DFT results

According to HSE06 ΔSCF on r²SCAN geometries, B on C's site next to Cl on C's site in 4H-SiC (P63mc) (4H polytype, charge -2, on the C site with 4 Si at 1.88 to 1.90 Å and the C site with 4 Si at 1.89 Å, atom: B with 4 Si at 1.86 to 1.92 Å, part of the defect) (remark: such values missed their lab check, which had only other elements) has a ΔE_B(B 1s) relative to B_Si (q = -1) of -3.84 eV.